Compound; Functional; Remark; Calculated insulator gap [eV]
In2AsP with a Si0.8In0.2O1.9 overlayer; dielectric-dependent PBE0; "a learned potential made the glass; this method failed its lab check"; 7.092
4H-SiC with a Sr0.8Si0.2O1.2 overlayer; dielectric-dependent PBE0; a learned potential made the glass; 5.087
GaN with a Mg0.7Si0.3O0.95N0.24 overlayer; dielectric-dependent PBE0; a learned potential made the glass; 5.380
amorphous La0.8Al0.2O1.29N0.14 on Si3Ge; dielectric-dependent PBE0; "a learned potential made the glass; this method failed its lab check"; 4.173
amorphous Ta0.9Lu0.1O2.4 on GaN; dielectric-dependent PBE0; a learned potential made the glass; 5.649
amorphous B0.5Be0.5O0.91N0.23 on 4H-SiC; dielectric-dependent PBE0; a learned potential made the glass; 7.627
1L WSe2 with a Ti0.9Sc0.1O1.95 overlayer; dielectric-dependent PBE0; "a learned potential made the glass; this method failed its lab check"; 4.766
amorphous Si0.7Hf0.3O2 on SiGe; dielectric-dependent PBE0; "a learned potential made the glass; this method failed its lab check"; 8.446
amorphous HfO2 on monolayer WS2; dielectric-dependent PBE0; "a learned potential made the glass; this method failed its lab check"; 6.232
GaN with a B0.9La0.1O1.5 overlayer; dielectric-dependent PBE0; a learned potential made the glass; 8.712
4H-SiC with an AlLuO3 overlayer; dielectric-dependent PBE0; a learned potential made the glass; 6.397
GaN with a Ca0.9Ta0.1O1.15 overlayer; dielectric-dependent PBE0; a learned potential made the glass; 5.204